- ordered W0.5Mo0.5O3 (space group P4/n), under uniaxial strain of -0.75% in the [100] direction: GGA-PBE (remark: doubtful) hole mass (harmonic mean over directions) 4.648 m_e
- SnTiSi2O8 (space group Immm), at the lattice parameters of SnGeSi2O8: GGA-PBEsol hole mass (harmonic mean over directions) 1.509 m_e
- ordered Ge0.25Si0.75O2 (space group C2/m): r²SCAN hole mass (harmonic mean over directions) 1.265 m_e, shear modulus (Hill average) 203.5 GPa, Young's modulus (Hill average) 496.5 GPa, Poisson's ratio (Hill average) 0.220, longitudinal speed of sound in a polycrystal 10.83 km/s
- PbHgSeTe (space group R3m): LDA hole mass (harmonic mean over directions) 0.635 m_e
- Sc2Zn2S5 (space group P-3m1): r²SCAN hole mass (harmonic mean over directions) 1.022 m_e
- WO3 (space group P4/nmm), +2.25% uniaxial strain along [001]: r2SCAN+rVV10 (remark: doubtful) hole mass (harmonic mean over directions) 1.625 m_e
- ordered Rb0.5Na0.5O4Br (space group R3m): PBE+D3(BJ) (remark: doubtful) hole mass (harmonic mean over directions) 3.111 m_e
- Al2O3 (space group R3m), -2.4% uniaxial strain along [0001]: GGA-PBEsol hole mass (harmonic mean over directions) 0.779 m_e, energy relative to the unstrained cell 6.318 meV/atom, uniaxial stress, positive in tension -9.126 GPa
- AuLi2Cl3 (space group P-3m1): GGA-PBEsol hole mass (harmonic mean over directions) 1.168 m_e
- ordered GeS0.5Se0.25Te0.25 (space group Pm): LDA (remark: doubtful: the gap is so narrow that the bands may be inverted) hole mass (harmonic mean over directions) 0.201 m_e
- ordered Sb2Se1.5Te1.5 (space group Pmn2_1), -1% isotropic strain within the (010) plane: PBE+D3(BJ) (remark: doubtful: the gap is so narrow that the bands may be inverted) hole mass (harmonic mean over directions) 0.951 m_e
- rocksalt AgCl, +1% isotropic strain within the (001) plane: GGA-PBEsol hole mass (harmonic mean over directions) 0.589 m_e